| compound | symmetry | system | theory | result |
|---|---|---|---|---|
| Hf2Ti2In2AlGa | Pmm2 | 1 + 1 superlattice | r²SCAN | volumetric mass density 8.698 g cm⁻³; nearest-neighbor distance averaged over all atoms 2.861 Å; unit-cell edge length a 2.969 Å; length of lattice vector b 5.957 Å; length of lattice vector c 8.410 Å; mean Al–neighbor distance (12 nearest neighbors) 2.892 Å |
| W<sub>6</sub>CrV | Pmmm, #47 | superlattice period 1 + 1 | r²SCAN | volumetric mass density 16.59 g cm⁻³; nearest-neighbor distance averaged over all atoms 2.680 Å; unit-cell edge length a 3.118 Å; length of lattice vector b 4.412 Å; length of lattice vector c 8.774 Å; mean V–neighbor distance (8 nearest neighbors) 2.696 Å |
| Nb2V2Pt | P2/m | 1 + 1 superlattice | r²SCAN | volumetric mass density 10.34 g cm⁻³; nearest-neighbor distance averaged over all atoms 2.647 Å; unit-cell edge length a 5.229 Å; length of lattice vector b 4.400 Å; length of lattice vector c 6.880 Å; conventional unit-cell parameter β 101.5 degrees |
| AgYGe | P6<sub>3</sub>/mmc, #194 | - | r²SCAN | volumetric mass density 7.003 g cm⁻³; nearest-neighbor distance averaged over all atoms 2.764 Å; unit-cell edge length a 4.433 Å; length of lattice vector c 7.507 Å; mean Ge–neighbor distance (3 nearest neighbors) 2.559 Å |
| PbSnTh<sub>2</sub>S<sub>6</sub> | P-1, #2 | superlattice period 2 + 2 | HSE | volumetric mass density 6.410 g cm⁻³; nearest-neighbor distance averaged over all atoms 2.748 Å; unit-cell edge length a 7.992 Å; length of lattice vector b 8.099 Å; length of lattice vector c 8.556 Å; mean Sn–neighbor distance (6 nearest neighbors) 2.950 Å |
| SrSe<sub>2</sub>Te | P-42<sub>1</sub>m, #113 | - | HSE | volumetric mass density 5.592 g cm⁻³; nearest-neighbor distance averaged over all atoms 2.768 Å; unit-cell edge length a 7.395 Å; length of lattice vector c 4.052 Å; mean Sr–neighbor distance (14 nearest neighbors) 3.560 Å |
| AuZnNi<sub>8</sub>Sc<sub>2</sub> | P-4m2, #115 | superlattice period 1 + 1 | r²SCAN | volumetric mass density 8.972 g cm⁻³; nearest-neighbor distance averaged over all atoms 2.492 Å; unit-cell edge length a 4.754 Å; length of lattice vector c 6.729 Å; mean Zn–neighbor distance (16 nearest neighbors) 2.807 Å; mean Au–neighbor distance (16 nearest neighbors) 2.830 Å |
| ordered Mg<sub>0.5</sub>Cd<sub>0.5</sub>At<sub>2</sub> | I-4, #82 | superlattice period 3 + 3 | HSE | volumetric mass density 5.561 g cm⁻³; nearest-neighbor distance averaged over all atoms 2.867 Å; unit-cell edge length a 6.891 Å; length of lattice vector c 36.86 Å; mean Mg–neighbor distance (4 nearest neighbors) 2.844 Å; mean Cd–neighbor distance (4 nearest neighbors) 2.905 Å |